Simulation summary

1. monoclinic HfO2 in P21/c, C on O's site next to a vacancy of O, on the O site with 4 Hf neighbours at a mean 2.20 Å and the O site with 3 Hf neighbours at a mean 2.08 Å, net spin 0 μB at charge +2 and 1 μB at charge +1, in a metastable form at charge +1: HSE06 hybrid DFT (remark: it has rearranged away from the named sites; one charge is never the lowest (negative U); one vibration describes it poorly; from an extrapolated curve; such barriers missed their lab check, and real ones can be far lower) classical thermal barrier for electron capture from the 1D configuration-coordinate model, starting charge state +2 0.01 eV